CaSn4Te5 in I4/mmm, (001) surface, against: InP / band alignment in G0W0 (on r²SCAN's bands) (remark: about 0.5 eV less on a face of like energy) / barrier for electrons from InP by G0W0 0.67 eV